Task: estimate the DFT (PBEsol) result for monoclinic Mg2SSe [C2/m] (under -2.4% of biaxial strain in the (11-20) plane ({110} on the underlying cubic axes)).
Answer: lattice parameter a 6.354 Å, cell parameter along the b axis 3.815 Å and cell length c 6.357 Å

Q: What does DFT (PBEsol) give for a vanadium atom occupying a Sc lattice site in rock-salt scandium nitride [Fm-3m] (1 in 16)?
A: The lattice parameter a is 4.441 Å, the mean distance between the dopant and its 6 nearest neighbours is 2.126 Å and the relative variation of the volume per atom is -2.124 %.